DFT results

RPBE on r²SCAN geometries predicts that palladium substituting for silicon (Pd_Si) in hexagonal NbSi2 [P6222] (chemical-potential range limited by precipitation of the pure elements or by vacancies forming spontaneously, without other compounds as competing phases) (remark: not checked against measurements) has a solution energy of Pd under Nb-rich conditions, relative to bulk Pd of 0.22 eV and a solution energy of Pd under Si-rich conditions, relative to bulk Pd of 1.01 eV.
B3LYP-D4/C-PCM gives the cleavage of the Si–O bond by aqueous F⁻ in the SiH(GeH3)2-OH cluster model of SiGe (explicit solvation by 3 further H2O, 1 mol dm⁻³ etchant, by an associative mechanism) (remark: this method missed its lab check; rough, as its top isn't a saddle) a Gibbs energy change at 25 °C on going from the structure at the foot of the ωB97M-V barrier to the one at its top of 94.9 kJ mol⁻¹.
HSEsol gives the indium–vacancy complex (In_Hf–V_O) in baddeleyite-type HfO2 (lowest formation energy configuration for each q) (remark: not checked against measurements) a charge-state transition level (-/+) referenced to the VBM of 3.54 eV, a dε(+1/-1)/dP, referenced to the VBM of 2 meV/GPa and a pressure coefficient of EC − ε(+1/-1) of 9 meV/GPa.
DFT-PBEsol predicts that a random distribution of Si on the Al sublattice of tetragonal CuAl2 [I4/mcm] (2.9 defects per 100 lattice sites, i.e. 4% of the Al sublattice) has an RMS atomic displacement from lattice sites of 0.04 angstrom and a greatest principal strain in any simulation cell with respect to the perfect crystal of equal volume, uncertain by ≤2 points of 0.7 %.
DFT-r2SCAN predicts that an O atom (bonded to 2 In and 2 Zn; 2.52 Å from the defect) at an O vacancy with one H 2.4 Å away (charge -1; as H on metal; the missing O was bonded to 2 In and 2 Zn; the metals nearest to the vacant site are In at 1.8 Å, Zn at 2.2 Å, In at 2.4 Å, Zn at 2.4 Å and Zn at 3.5 Å) in amorphous In-Zn mixed oxide with a molar In-to-Zn ratio of 1:2 (remark: not checked against measurements; a learned potential made the glass; it may ionize in a larger cell; metals trap two of the electrons, and in HSE06 such forms are almost never as stable as charge +1; without the cell's charged background, about 0.2 eV higher per unit of positive charge; with the core hole its sign may differ) has an O 1s binding energy shift without final-state effects, relative to the O average in the defect-free film of 0.15 eV and an O 1s binding energy shift without final-state effects, relative to the same atom in the absence of the defect of 0.26 eV.
transition-state theory with Eckart tunneling on PW6B95-D3(BJ)//ωB97X-D3(BJ) gives the ligand redistribution GeCl4(g) + Ga(CH3)3(g) → GeCl3CH3(g) + Ga(CH3)2Cl(g) (remark: not checked against measurements) a decadic logarithm of the reaction rate constant in cm³ per molecule per second at 100 °C in the high-pressure limit of -25.6, a decadic logarithm of the reaction rate constant in cm³ per molecule per second at 200 °C in the high-pressure limit of -23.4, a decadic logarithm of the reaction rate constant in cm³ per molecule per second at 300 °C in the high-pressure limit of -21.9 and a decadic logarithm of the reaction rate constant in cm³ per molecule per second at 400 °C in the high-pressure limit of -20.8.
HSE06 on r²SCAN geometries gives an O atom (bonded to 2 In and 1 Ga at 1.83 to 2.12 Å) in amorphous In-Ga mixed oxide with a molar In-to-Ga ratio of 1:1 (quenched sample no. 6, free of defects) (remark: such values missed their lab check; a learned potential made the glass) a C_Q (e²qQ/h) of ¹⁷O of -2.22 MHz.
rev-vdW-DF2 predicts that the reaction SiCl4* → SiCl3* + Cl* on Si-terminated CoSi2(111) precovered with 0.7 iPr-dad per nm² (1.49 nm² cell, iPr-dad: 1,4-diisopropyl-1,4-diazabutadiene) (remark: this method missed its lab check on clean surfaces' barriers) has a barrier height from the adsorbed reactant to the transition state of 0.93 eV and an ETS relative to the gas-phase reactant of 0.41 eV.
r²SCAN+rVV10 gives a shorted capacitor of polar (Pca21) Hf0.5Zr0.5O2 (111) between Rh(111) electrodes (6 cation planes thick, ordered alloy, fcc Rh strained to fit the film, abrupt single-domain model, polarization counted from cubic fluorite, with 1/2 O added and 1/2 H added for each outermost cation at its top interface, at the bottom electrode) (remark: this method missed its lab check; includes any change in the interface's bonding) a Φn(P away from electrode) − Φn(P toward electrode) of -0.07 eV and a screening length λ_eff of -0.009 angstrom.
r²SCAN with HSE06 band edges gives arsenic substituting for oxygen (As_O) in corundum-type Ga2O3 (remark: a charge may not be stable; an unsure finite-size correction; the carriers may be the host's own; the host's gap may be too narrow; this method missed its lab check) a charge-state transition level (5+/7+) referenced to the VBM of 0.21 eV and a charge-state transition level (5+/7+) under the CBM of 4.43 eV.
r²SCAN+rVV10 predicts that a C atom (bonded to O and Cr, and to 3 Ru of the surface; one of 3 alike) of intact adsorbed Cr(CO)6 on clean Ru(0001) surface (areal coverage of 0.99 per square nanometer) (remark: at best metastable, as a reacted form is lower) has a bond length d(C-O) of 1.25 angstrom, a bond length d(C-Cr) of 1.98 angstrom, a shortest C(adsorbate)–Ru(surface) bond length of 2.14 angstrom, a d_max(C–Ru) to the surface of 2.23 angstrom and a perpendicular height above the outermost heavy atom of the adsorbate-free substrate of 1.6 angstrom.
DFT-HSE06 gives the zirconium–hydrogen complex (Zr_Al–H_i) in corundum (Al2O3) (charge -2, spin 1, about C3 symmetry, nucleus: Zr with 1 H at 1.78 Å and 6 O at 2.15 to 2.26 Å, part of the defect and with the most spin) (remark: hardly checked against measurements for such a metal; the orbital term is left out, and may be large; the isotropic part lacks core polarization) a Zr-91 spin-dipolar hyperfine constant A_dip (A∥ = A_iso + 2A_dip) of 7.72 MHz.